PBEsol ΔSCF on r2SCAN+rVV10 geometries gives a surface Ti atom (bonded to H and 8 Si, and to Si of the adsorbate; level with the adsorbate-free surface's top heavy atom) beside reacted SiH2I2 (split into SiH2 (on Si and Ti) and 2 × I (on Ti)) on clean C54-TiSi2(001) (surface coverage 0.64 nm⁻²) (remark: its lab check passed, but had no case like this; the thin slab distorts; the surface is metastable, as it has a lower form; its calibration, in a metal, may not carry over; other products may be lower) a core-level Ti 2p3/2 binding energy (from the Fermi level, calibrated to one measured line) of 453.82 eV. PBEsol ΔSCF on r2SCAN+rVV10 geometries predicts that a surface Ti atom (bonded to 5 N, and to N of the adsorbate; 0.2 Å above the adsorbate-free surface's top heavy atom) beside the adsorbed product of the step Hf(NEtMe)4 → Hf(NEtMe)3* + NEtMe* on bare (100) face of TiN (surface coverage 0.86 nm⁻²) (remark: its lab check passed, but had no case like this; its calibration, in a metal, may not carry over; the product may have lower forms) has a core-level Ti 2p3/2 binding energy (from the Fermi level, calibrated to one measured line) of 455.17 eV. PBEsol ΔSCF on r2SCAN geometries predicts that a Ti atom (bonded to 1 F at 1.98 Å and 5 N at 1.99 to 2.13 Å; bonded to the added F; 0.4 Å into the electrode from the electrode's outer plane) at F on O's site (1.6 Å into the monoclinic HfO2(010) from the electrode's outer plane) in a stack of monoclinic HfO2(010) slab contacted on both sides by TiN(001), with a surplus of 7.5 O atoms nm⁻² (remark: atoms' shifts narrowly missed their lab check; one small model of the interface) has a core-level Ti 2p3/2 binding energy (from the Fermi level, calibrated to one measured line) of 455.90 eV, a core-level Ti 2p binding-energy shift (relative to the mean line inside the electrode without the defect) of 0.32 eV, an initial-state part of the Ti 2p shift (relative to the mean line inside the electrode without the defect) of 0.10 eV and a final-state (screening) part of the Ti 2p shift (relative to the mean line inside the electrode without the defect) of 0.22 eV.